r²SCAN run on Sr3Zn4Ge4 [Immm] finished: real part of the dielectric function at 633 nm = 19, imaginary part of the dielectric function at 633 nm = 25
r2SCAN+rVV10 run on CsKTl2Cl8 [I-4] finished: enthalpy of formation = -1.43 eV per atom
r²SCAN run on Pd3HgH [Pm-3m] finished: intraband plasma frequency = 5.27 eV, root-mean-square Fermi velocity = 4.77 ×10⁵ m/s, ρλ = 10.4 ×10⁻¹⁶ Ω m²
HSE run on K3Pm2SmTe6 [C2/m] (remark: 4f levels left out) finished: calculated Eg (direct) = 2.46 eV, calculated band gap in the presence of spin-orbit coupling = 1.57 eV, calculated minimum vertical band gap in the presence of SOC = 2.34 eV
r²SCAN run on TiMnIr2 [P4/mmm] finished: CIE L* = 81, a* = -1, CIE 1976 b* coordinate = -1, C* value in CIELAB color space = 1
r2SCAN+rVV10 run on TlInGe2Br8 [P-1] finished: EFG tensor eigenvalue Vzz for Tl = -11.0 ×10²¹ V/m², EFG asymmetry (Tl) = 0.42, EFG tensor eigenvalue Vzz for In = -11.2 ×10²¹ V/m², EFG asymmetry (In) = 0.13, magnitude of the In quadrupole coupling constant = 210 MHz, frequency of the uppermost In NQR line = 34.9 MHz
r2SCAN with spin–orbit coupling run on C18H18FNO [P-1] finished: r2SCAN Eg w/ SOC = 3.28 eV
r2SCAN+rVV10 run on RbIn2Sn2Cl7 [Imm2] finished: hole effective mass along a = 0.25 m_e, hole effective mass along the c axis = 1.7 m_e